Computed values

As measured, unstrained Bi2O3 (β, tetragonal, P-421c) has a band gap of 2.58 eV. Calculations on cubic Bi2O3 [Fd-3m] (+0.5% biaxial strain in the (111) plane) with HSE06@PBE yield a calculated Eg^dir of 4.062 eV.

Calculations on orthorhombic HgInGaSe4 [Aem2] (at 0.5 GPa) with PBEsol yield an average volume per atom of 26.1 Å^3/atom.

With GFN1-xTB (tight binding), we obtain for trigonal Zr2SSe3 [P3m1] (remark: doubtful: it relaxed to a cell whose proportions differ from the given one's by over 8%) an average volume per atom of 23.7 Å^3/atom.

With SevenNet-l3i5 (machine-learned potential), we obtain for tetragonal Cs2HgPBr6 [P4/mmm] a lowest optical phonon frequency at Γ (imaginary shown as negative) of -221.2 cm^-1.

Calculations on tetragonal Fe5Co2PdNi2 [P4/mmm] (at 6 GPa) with PBE yield a unit-cell edge length a of 2.944 Å, a lattice parameter c of 13.44 Å, a mass per unit volume of 8.854 g cm⁻³ and a ⟨dNN⟩ of 2.455 Å.

With PBEsol, we obtain for NdIr3B2 [P6/mmm] (-2.4% uniaxial strain along [11-20]) (remark: doubtful: the cell may not be fully relaxed) a lattice parameter c of 2.974 Å, a mass per unit volume of 15.56 g cm⁻³, a ⟨dNN⟩ of 2.316 Å, a minimum distance from B to its nearest neighbors of 2.182 Å, a longest B–neighbour distance in the first coordination sphere of 2.191 Å and an average transverse strain of 0.893 %.

Calculations on tetragonal BaPbSn2O6 [P4/mmm] with PBEsol+U yield a conduction-band effective mass of 0.20 mₑ.

Calculations on AlN [F-43m] (+2% uniaxial strain along [001]) with PBE yield an E(ε) − E(0) of 2.447 meV/atom and a σ (uniaxial, tension positive) of 3.848 GPa.

With MACE-MPA-0 (machine-learned potential), we obtain for trigonal ZnSiCS [P3m1] an E_form of -0.11 eV atom⁻¹.

Calculations on orthorhombic Na4Au2CSe [Amm2] with PBE+D3(BJ) yield an average volume per atom of 19.8 Å^3/atom.

With WC, we obtain for orthorhombic Cs2MnS2 [Ibam] a largest local spin magnetic moment μ_spin of 4.107 μB.

With PBEsol, we obtain for orthorhombic CoNi2CuAl4 [Pmmm] (+0.75% uniaxial strain along [001]) a calculated energy band gap of 0.00 eV.

With PET-MAD-S 1.6 (machine-learned potential), we obtain for orthorhombic Pb2SSe [Pmm2] a lowest optical phonon frequency at Γ (imaginary shown as negative) of -40.04 cm^-1.

With PBEsol, we obtain for tetragonal SrRuO2S [P4/mmm] a mean density of states in a window of roughly ±0.2 eV centred on EF of 0.668 states/eV per atom and a spin polarization P close to the Fermi level of 10.47 %.

With PET-OMAD-S (machine-learned potential), we obtain for rhombohedral Sc3Al2GaN6 [R3] an E_form of -1.41 eV atom⁻¹.

Calculations on a sheet of CrGeTe3 (on the lattice of CrSiTe3) with HSE03 yield an ionization potential of 4.96 eV.